First-principles data

According to DFT-PBEsol, AlGaSb2 (Pmc2_1, orthorhombic) has an electron band mass of 0.13 m₀.
Measurements on bulk ZnSe0.5Te0.5 (alloy, F-43m) find a band gap of 2.3 eV. At the HSEsol level, Zn2SeTe(11-20) surface (P3m1, trigonal) (10.3 Å thick) shows a computed band-gap energy of 2.55 eV.
At the SevenNet-l3i5+D3(BJ) (machine-learned potential) level, Zn substituting for Ga (ZnGa) in SnGaCo3S2 (R-3m, rhombohedral) (sublattice concentration 1/4) shows a substitution energy of 0.58 eV.
At the DFT-r2SCAN level, a neutral Cd vacancy in CdZnO2 (P3m1) (36-atom cell, from the pure elements) shows a ΔEf of 5.20 eV.
According to DFT-PBE, a neutral Hg-on-Mn antisite in HgMnO3 (Pm-3m) (40-atom cell) has an average nearest-neighbor outward relaxation at the defect site of 0.160 Å and a largest displacement magnitude among host-lattice atoms of 0.160 Å.
At the DFT-PBE level, an atomically thin sheet of 4H-tin diselenide (P6_3mc, hexagonal) (1L) shows an ionization energy of 5.94 eV.
At the PBE+rVV10L level, orthorhombic nickel germanide(010) surface (3.5 Å thick) (remark: doubtful: it includes the strain energy of another functional's geometry) shows a specific surface energy of 1.44 J/m2.
At the PET-OMat-S (machine-learned potential) level, NiFe (P-6m2) shows an E_f of 0.00 eV/atom.
According to PBE+D3(BJ), an atomically thin sheet of SnTiS4 (P2/m, monoclinic) (2 layers thick) (remark: doubtful) has a N(E) within ~0.2 eV of EF of 0.122 states/eV per atom.
According to HSE06@PBE, the (010) surface of InGaN2 (Pmc21) (5.9 Å film) has an EA of 4.25 eV.
According to PBE+D3(BJ), Ga5InSe4S2 (Cm, monoclinic) has a directionally averaged hole effective mass (harmonic mean) of 0.252 m₀.
According to MACE-MPA-0 (machine-learned potential), ReCoSr2O6(100) surface (I4/m, tetragonal) (5.6 Å thick) (remark: not the ground state) has a specific surface energy of 0.80 J/m2.
At the DFT-PBEsol level, F substituting for O (FO) (site 4 of 4) in HZO (Pc, monoclinic) (sublattice concentration 1/16) shows a computed width of the largest electronic gap close to EF of 3.775 eV and a computed highest occupied to lowest unoccupied eigenvalue gap of 0.000 eV.
According to DFT-PBEsol, aluminum antimonide(110) surface (F-43m, cubic) (13.1 Å thick) has a specific surface energy of 0.63 J/m2.
At the optB86b-vdW level, CoMn(110) surface (Pm-3m, cubic) (9.9 Å thick) shows a magnetic moment of 1.97 μB per atom.
According to DFT-PBEsol, Cu4Li3NaO4 (Imm2, orthorhombic) has a shear modulus (VRH average) of 29.25 GPa, a VRH Young's modulus of 76.24 GPa, a highest Γ-point phonon frequency of the simulation cell of 631.8 cm⁻¹, an energy of mixing ΔE_mix (reference states: LiCuO and NaCuO, both in space group I4/mmm) of 46.44 meV/atom, a Voigt-Reuss-Hill Poisson ratio ν_VRH of 0.303 and a polycrystalline P-wave velocity of 5.047 km s⁻¹.